Computed values

PBEsol run on CdZn2SSe2 (Cm), +1% uniaxial strain along [100] finished: computed smallest direct gap = 1.089 eV